[r2SCAN meta-GGA] Cd_Al, Cd_Ga or Cd_In at the In0.5Al0.5As/In0.5Ga0.5As(001) interface, 0.72×10¹⁴ per cm²: interfacial segregation energy relative to bulk In0.5Ga0.5As = 0.04 eV, interfacial segregation energy relative to bulk In0.5Al0.5As = -0.14 eV
[HSE06 hybrid DFT] CoSi2(001)/Si(001) interface (sevenfold) with interstitial H, 1.69×10¹⁴ per cm² (remark: the contact is strongly strained; an idealized interface; the same calculation in r2SCAN failed its lab check): E(impurity at interface) − E(impurity in bulk Si) = -2.14 eV, interfacial segregation energy relative to bulk CoSi2 = -0.96 eV, partition energy ΔE_part (CoSi2 − Si) = -1.18 eV
[r2SCAN meta-GGA] interfacial Al occupying Ga or In lattice sites in the In0.25Ga0.75N/GaN(0001) heterostructure, 2.85×10¹⁴ per cm²: interfacial segregation energy relative to bulk GaN = -0.07 eV, interfacial segregation energy relative to bulk In0.25Ga0.75N = 0.01 eV, energy change on moving the impurity from the interior of GaN to the interior of In0.25Ga0.75N = -0.08 eV, shift in band alignment of In0.25Ga0.75N with respect to GaN = 0.04 eV
[r2SCAN meta-GGA] S in place of Ge or Si at the interface of Ge on Si(110), 0.8×10¹⁴ per cm²: E(impurity at interface) − E(impurity in bulk Si) = -0.18 eV, E(impurity at interface) − E(impurity in bulk Ge) = 0.07 eV
[r2SCAN meta-GGA] Be in place of Ge at the interface of GaAs on Ge(110), 1.46×10¹⁴ per cm²: E(impurity at interface) − E(impurity in bulk Ge) = -0.13 eV
[r2SCAN meta-GGA] As in place of P at the interface of In0.5Al0.5P on In0.5Ga0.5P(001), 1.55×10¹⁴ per cm²: interfacial segregation energy relative to bulk In0.5Ga0.5P = 0.00 eV, interfacial segregation energy relative to bulk In0.5Al0.5P = -0.05 eV, energy change on moving the impurity from the interior of In0.5Ga0.5P to the interior of In0.5Al0.5P = 0.05 eV, shift in band alignment of In0.5Al0.5P with respect to In0.5Ga0.5P = 0.00 eV
[r2SCAN meta-GGA] Sn in place of Si at the interface of CoSi2(001) on Si(001), with half a plane of Co, 0.84×10¹⁴ per cm² (remark: the contact is strongly strained; an idealized interface; this method failed its lab check): E(impurity at interface) − E(impurity in bulk Si) = -0.29 eV, interfacial segregation energy relative to bulk CoSi2 = -1.27 eV
[HSE06 hybrid DFT] selenium substitution for arsenic at the TiN(001)/In0.5Ga0.5As(001) interface, 1.44×10¹⁴ per cm² (remark: the reference site may not be converged; an idealized interface; the same calculation in r2SCAN failed its lab check on Si and Ge): interfacial segregation energy relative to bulk In0.5Ga0.5As = -1.21 eV
[r2SCAN meta-GGA] La in place of Si at the interface of SiO2 on Si(001), rough model, 0.84×10¹⁴ per cm² (remark: an idealized interface; this method failed its lab check): E(impurity at interface) − E(impurity in bulk Si) = -3.89 eV, ΔV_dopant (electron energy, SiO2 − Si) = -0.68 eV
[HSE06 hybrid DFT] C-doped CoSi2/Si(001) interface with a half-filled Co plane (C on Si site), 1.69×10¹⁴ per cm² (remark: another sort of site lies lower; the contact is strongly strained; a lone dopant may differ; an idealized interface; the same calculation in r2SCAN failed its lab check): E(impurity at interface) − E(impurity in bulk Si) = -0.16 eV, interfacial segregation energy relative to bulk CoSi2 = -2.46 eV, partition energy ΔE_part (CoSi2 − Si) = 2.30 eV
[r2SCAN meta-GGA] H in an interstitial site at the interface of a TiN(001) film with an In0.5Ga0.5As(001) substrate, 1.44×10¹⁴ per cm² (remark: the contact is strongly strained; an idealized interface; this method failed its lab check on Si and Ge): interfacial segregation energy relative to bulk In0.5Ga0.5As = -1.65 eV, interfacial segregation energy relative to bulk TiN = -2.51 eV, energy change on moving the impurity from the interior of In0.5Ga0.5As to the interior of TiN = 0.85 eV
[r2SCAN meta-GGA] Mo(110) contact on 4H-SiC(0001) with Si replaced by Ge at the interface, 0.61×10¹⁴ per cm² (remark: an idealized interface; this method failed its lab check on Si and Ge): segregation energy E_seg referenced to 4H-SiC bulk (negative = favors interface) = -0.40 eV, n-type SBH modulation by the interfacial dopant, relative to the undoped contact = 0.02 eV
[r2SCAN meta-GGA] interfacial Si occupying Al or Ga lattice sites in the Al0.25Ga0.75N/GaN(0001) heterostructure, 0.95×10¹⁴ per cm²: interfacial segregation energy relative to bulk GaN = 0.05 eV, interfacial segregation energy relative to bulk Al0.25Ga0.75N = -0.06 eV
[HSE06 hybrid DFT] GeO2 on Ge(111) with B incorporated on Ge sites at the interface, 1.79×10¹⁴ per cm² (remark: an idealized interface; this method failed its lab check): E(impurity at interface) − E(impurity in bulk Ge) = -1.81 eV
[HSE06 hybrid DFT] As_Si at the C54-TiSi2(010)/Si(001) interface, 1.35×10¹⁴ per cm² (remark: the contact is strongly strained; an idealized interface; the same calculation in r2SCAN failed its lab check): E(impurity at interface) − E(impurity in bulk Si) = -1.03 eV, segregation energy referenced to the C54-TiSi2 interior (negative favours the interface) = -0.22 eV, ΔE_part (C54-TiSi2 − Si) = -0.81 eV
[HSE06 hybrid DFT] Ir_Ni substitutional defect at the NiSi0.5Ge0.5(010)/Si0.5Ge0.5(001) heterointerface, 1.62×10¹⁴ per cm² (remark: an idealized interface; the same calculation in r2SCAN failed its lab check): interfacial segregation energy relative to bulk NiSi0.5Ge0.5 = -0.34 eV, n-type SBH modulation by the interfacial dopant, relative to the undoped contact = 0.05 eV
[r2SCAN meta-GGA] interstitially incorporated H at the SiO2/Si(111) boundary, graded interface structure, 0.65×10¹⁴ per cm² (remark: another sort of site lies lower; an idealized interface; this method failed its lab check): E(impurity at interface) − E(impurity in bulk Si) = -0.16 eV
[r2SCAN meta-GGA] Si0.5Ge0.5/Ge(001) heterojunction with Na incorporated interstitially at the interface, 0.78×10¹⁴ per cm² (remark: the alloy is an ordered stand-in): E(impurity at interface) − E(impurity in bulk Ge) = -0.06 eV, interfacial segregation energy relative to bulk Si0.5Ge0.5 = -0.05 eV
[r2SCAN meta-GGA] GaAs on Ge(110) with Sn incorporated on Ge sites at the interface, 0.73×10¹⁴ per cm²: E(impurity at interface) − E(impurity in bulk Ge) = -0.10 eV, shift in band alignment of GaAs with respect to germanium = 0.00 eV
[HSE06 hybrid DFT] interfacial N-site Se in the Al0.25Ga0.75N/GaN(0001) heterostructure, 2.85×10¹⁴ per cm²: interfacial segregation energy relative to bulk GaN = -0.01 eV, interfacial segregation energy relative to bulk Al0.25Ga0.75N = -0.14 eV, energy change on moving the impurity from the interior of GaN to the interior of Al0.25Ga0.75N = 0.13 eV
[r2SCAN meta-GGA] Cl as an interstitial at the interface of TiN(111) on 4H-SiC(0001), 0.76×10¹⁴ per cm² (remark: the contact is strongly strained; an idealized interface; this method failed its lab check on Si and Ge): segregation energy E_seg referenced to 4H-SiC bulk (negative = favors interface) = -2.90 eV, interfacial segregation energy relative to bulk TiN = -1.21 eV
[r2SCAN meta-GGA] S_As substitutional defect at the interface between Pt(001) and GaAs(001), 1.56×10¹⁴ per cm² (remark: the reference site may not be converged; an idealized interface; this method failed its lab check on Si and Ge): interfacial segregation energy relative to bulk GaAs = -1.18 eV
[r2SCAN meta-GGA] interfacial As_Si in the rough model of SiO2 on Si(001), 1.69×10¹⁴ per cm² (remark: another sort of site lies lower; a nearly equal site gives another shift; an idealized interface; this method failed its lab check): E(impurity at interface) − E(impurity in bulk Si) = -0.01 eV
[r2SCAN meta-GGA] H interstitial at the Pd(001)/GaAs(001) interface, 0.78×10¹⁴ per cm² (remark: an idealized interface; this method failed its lab check on Si and Ge): interfacial segregation energy relative to bulk GaAs = -2.04 eV, E(impurity at interface) − E(impurity in bulk Pd) = -0.19 eV, n-type SBH modulation by the interfacial dopant, relative to the undoped contact = 0.00 eV
[HSE06 hybrid DFT] Si→Al substitution at the PdSi(001)/Si(111) junction interface, 1.3×10¹⁴ per cm² (remark: an idealized interface; the same calculation in r2SCAN failed its lab check): E(impurity at interface) − E(impurity in bulk Si) = -2.23 eV, interfacial segregation energy relative to bulk PdSi = -0.12 eV, partition energy ΔE_part (PdSi − Si) = -2.11 eV, n-type SBH modulation by the interfacial dopant, relative to the undoped contact = 0.04 eV
[r2SCAN meta-GGA] Se in place of Ge or Si at the interface of Si0.5Ge0.5 on Ge(001), 0.78×10¹⁴ per cm² (remark: the alloy is an ordered stand-in): E(impurity at interface) − E(impurity in bulk Ge) = -0.13 eV, interfacial segregation energy relative to bulk Si0.5Ge0.5 = 0.07 eV
[r2SCAN meta-GGA] Si→Bi substitution at the WSi2(110)/Si(111) junction interface, 0.49×10¹⁴ per cm² (remark: the contact is strongly strained; an idealized interface; this method failed its lab check): E(impurity at interface) − E(impurity in bulk Si) = -0.73 eV, interfacial segregation energy relative to bulk WSi2 = -4.21 eV
[HSE06 hybrid DFT] Si→P substitution at the NiSi(101)/Si(111) junction interface, 1.95×10¹⁴ per cm² (remark: an idealized interface; the same calculation in r2SCAN failed its lab check): E(impurity at interface) − E(impurity in bulk Si) = -1.39 eV, interfacial segregation energy relative to bulk NiSi = -1.11 eV, partition energy ΔE_part (NiSi − Si) = -0.27 eV, n-type SBH modulation by the interfacial dopant, relative to the undoped contact = 0.06 eV
[r2SCAN meta-GGA] interstitial F at the NiGe(101)/Ge(111) interface, 0.9×10¹⁴ per cm² (remark: another sort of site lies lower; an idealized interface; this method failed its lab check): E(impurity at interface) − E(impurity in bulk Ge) = -1.53 eV, interfacial segregation energy relative to bulk NiGe = -2.92 eV
[HSE06 hybrid DFT] Al in place of Si at the interface of IrSi(001) on Si(111), 1.3×10¹⁴ per cm² (remark: another sort of site lies lower; the contact is strongly strained; an idealized interface; the same calculation in r2SCAN failed its lab check): E(impurity at interface) − E(impurity in bulk Si) = -1.60 eV, interfacial segregation energy relative to bulk IrSi = -0.43 eV, partition energy ΔE_part (IrSi − Si) = -1.17 eV
[HSE06 hybrid DFT] nitrogen replacing silicon at the interface between type-A NiSi2(111) and Si(111), 1.95×10¹⁴ per cm² (remark: another sort of site lies lower; an idealized interface; the same calculation in r2SCAN failed its lab check): E(impurity at interface) − E(impurity in bulk Si) = -0.87 eV, interfacial segregation energy relative to bulk NiSi2 = -1.27 eV, partition energy ΔE_part (NiSi2 − Si) = 0.40 eV, n-type SBH modulation by the interfacial dopant, relative to the undoped contact = -0.06 eV
[r2SCAN meta-GGA] substitutional Al at the SiO2/Si(001) interface, Si site, dimer model, 0.42×10¹⁴ per cm² (remark: an idealized interface; this method failed its lab check): E(impurity at interface) − E(impurity in bulk Si) = -0.97 eV